Simulation summary

At the DFT-LDA level, NiAs-type chromium antimonide (at 15 GPa) shows a magnetization M of 1.00 μB/atom.

According to r2SCAN meta-GGA, trigonal CoAg₂Cu₅ (space group #156) (-2.25% uniaxial strain parallel to [11̄00]) has a D(E) averaged from about 0.2 eV below to about 0.2 eV above EF of 0.391 states/eV per atom, an electron spin polarization in an energy window around EF of -27.79 % and a largest single-site spin moment (m_max) of 2.012 μ_B.

At the EAM (force field) level, tetragonal W₇Ta (space group #115) (remark: without LO-TO splitting) shows a top zone-centre optical mode of 274 cm-1.

According to PBE0, tetragonal TiSiC₂ (space group #115) has a theoretical band gap of 2.33 eV.

At the DFT (PBEsol) level, a two-dimensional crystal of vanadium ditelluride (remark: doubtful) shows a D(E) averaged from about 0.2 eV below to about 0.2 eV above EF of 0.709 states/eV per atom and a largest single-site spin moment (m_max) of 0.535 μ_B.

At the DFT-LDA level, hexagonal HfTa₃ (space group #187) shows a volume of 18.1 A^3/atom.

According to DFT (PBE), hexagonal TaMoN₂ (space group #174) has an E_form of -0.61 eV per atom.

According to WC, Ru2GeSi (space group P4/mmm) (+2% biaxial strain in the (110) plane) has a D(E) averaged from about 0.2 eV below to about 0.2 eV above EF of 0.180 states/eV per atom and an average Fermi velocity of 7.524 10⁵ m/s.

At the DFT (PBEsol) level, cubic tin nitride (space group #220) shows a lowest zone-center optical phonon frequency (negative if imaginary) of 73.99 cm-1.

At the DFT (PBEsol) level, cubic GeTiO₄ (space group #216) (at the lattice parameters of GeSiO₄) (remark: doubtful) shows a mh* (harmonic average over directions) of 2.307 m_e.

According to DFT-LDA, spinel nickel germanate (in the ferromagnetic phase) has a magnetization M of 0.57 μB/atom.

According to DFT (PBE), LaLuAl2O6 (space group Imm2) has a lattice parameter along the a axis of 5.332 Å, a length of lattice vector b of 7.512 Å, a unit-cell edge length c of 5.309 Å, a density ρ of 7.244 g/cc and an avg. NN distance rNN of 1.986 Å.